PBEsol ΔSCF on r²SCAN+rVV10 geometries predicts that an N atom (in C6H18N3Sn; bonded to 2 C and Sn) of reacted Sn(NMe2)4 (split into C6H18N3Sn (on Ni and Si) and C2H6N (on Si)) on clean (010) face of orthorhombic NiSi (Pnma, shortest axis b) (adsorbed at an areal density of 0.44/nm²) (remark: not checked against measurements; the thin slab distorts; the surface is metastable, as it has a lower form; other products may be lower; a charge-transfer final state, so the main line may lie higher) has a vacuum-referenced N 1s binding-energy shift (using the adsorbate-free surface work function) relative to N bonded to 2 C and Sn in gaseous Sn(NMe2)4 of -0.69 eV.
RPBE//rev-vdW-DF2 gives O₂ on the Si/Ti-terminated C54 TiSi₂(131) surface (a < b < c setting) (remark: the same calculation in rev-vdW-DF2 missed its lab check on binding energies; some starts fell apart, so it may be short-lived) an adsorption Gibbs free energy ΔG_ads(T, p) at T = 200 °C and p = 10 Pa, harmonic approximation of -1.28 eV, an adsorption Gibbs free energy ΔG_ads(T, p) at T = 300 °C and p = 10 Pa, harmonic approximation of -1.04 eV and an adsorption Gibbs free energy ΔG_ads(T, p) at T = 400 °C and p = 10 Pa, harmonic approximation of -0.79 eV.
LAK on r²SCAN geometries predicts that an O atom (bonded to 3 Ga and 1 Zn; to 2 Ga and 1 Zn without the defect; 3.51 Å from the defect) at an O vacancy (charge +2; the missing O was bonded to 2 Ga and 1 Zn; nearest metals Zn at 2.2 Å, Ga at 2.9 Å, Ga at 3.4 Å, Ga at 3.4 Å and Zn at 3.4 Å) in non-crystalline Ga-Zn oxide of metal composition Ga:Zn = 2:1 (remark: such values missed their lab check; a learned potential made the glass; includes a lasting rearrangement of the glass) has a ¹⁷O quadrupolar coupling constant C_Q of 2.17 MHz.
RPBE on r²SCAN geometries gives vacancy-mediated Ru self-diffusion in ruthenium monoaluminide in Pm3̄m, cubic (matrix self-diffusion) (remark: not checked against measurements; activation energies built on it missed their lab check) a migration barrier in all three dimensions of 2.01 eV.
dielectric-dependent range-separated hybrid r²SCAN predicts that substitutional Ga on the Sn site in a freestanding puckered SnSe monolayer has a most positive thermodynamically stable charge of 1 e and a most negative stable charge state of -1 e.
binary-encounter-Bethe (BEB) theory on G0W0 levels//ωB97X-D3(BJ) predicts that gaseous SnMeCl3 (name: trichloro(methyl)tin) (remark: not checked against measurements) has an incident electron energy at maximum ionization cross section of 67 eV.
HSE06-D3(BJ)//r²SCAN+rVV10 gives the reaction O-AlMeCl* + N2O → O-AlCl(OMe)* + N2 (oxidant's insertion; following O-H* + AlMe2Cl → O-AlMeCl* + CH4; the grafted Al is bonded to one O and one OH of the surface) on (101) surface of α-cristobalite SiO₂ with 4.9 Q³ silanols per nm² (1.63 nm² supercell) (remark: not checked against measurements) a forward barrier from the adsorbed state of 2.03 eV, a transition state energy E_TS referenced to the non-interacting reactants of 1.75 eV, an E(TS) − E(adsorbed products) of 5.32 eV and a largest energy rise from any state to any later state along the reaction coordinate, including product desorption of 2.03 eV.
rev-vdW-DF2 gives the reaction Zr(CH3O)(MeCp)* → Zr(CH3O)* + (MeCp)* on Si-terminated ZrSi2(021) (axes c < a < b) (remark: this method missed its lab check; close to its periodic image, so may depend on the cell's size; the barrier may be too low, as DFT didn't follow the whole path; a much lower path may exist) a reaction barrier measured from the adsorbed reactant of 1.90 eV.
DFT-r2SCAN gives an O atom (bonded to 3 In; 3.11 Å from the defect) at an O vacancy (charge 0; the missing O was bonded to 2 In and 1 Ga; nearest metals In at 1.3 Å, In at 1.9 Å, Ga at 2.6 Å, Zn at 3.1 Å and In at 3.9 Å) in a-InGaZnO (In:Ga:Zn = 4:1:1) (remark: not checked against measurements; a learned potential made the glass; with the core hole its sign may differ) an initial-state O 1s core-level binding energy shift relative to the O average in the defect-free film of -0.45 eV and an O 1s BE shift (initial state only, same atom, defective minus pristine) of 0.06 eV.
LAK on r²SCAN geometries predicts that 3C-SiC (F-43m) at a substitutional S doping level of 7.6×10²⁰/cm³ (1.56% of Si sites) (neutral dopants in a periodic supercell, lattice constants fixed at the undoped r2SCAN values, -43m site symmetry, without SOC) (remark: the same calculation in HSE06 missed its lab check; another form is close in energy, and other methods may prefer it) has an E_F − E_V of 2.582 eV, an electron optical mass of 0.406 mₑ and a plasma energy E_p without background dielectric screening of 2.27 eV.
r²SCAN on r²SCAN+rVV10 geometries predicts that a C atom (bonded to H and 2 C; one of 5 alike) of intact adsorbed aniline on fluorinated m-HfO₂(001) with 7.6 bridging F/nm² (adsorbed at an areal density of 0.95/nm²) (remark: one of several forms of this termination; the surface is metastable, as it has a lower form) has a ground-state Bader charge of C of 0.08 e, a q_Bader(C) with the core hole (hole charge included) of -1.22 e, a Bader electron gain ΔN of the adsorbate in response to core ionization (overestimates the transferred charge) of 0.09 and an initial-state C 1s CLS range over like atoms (max − min) of 0.11 eV.
HSE06 on r²SCAN+rVV10 geometries gives Ti-substituted Pca2₁ Hf₀.₅Zr₀.₅O₂, 12.5% of cation sites ((111) film, +2% biaxial strain, Hf₁₄Zr₁₄Ti₄O₆₄ SQS cell, homogeneous polarization switching via the tetragonal phase) a calculated energy band gap (at the transition state) of 4.74 eV.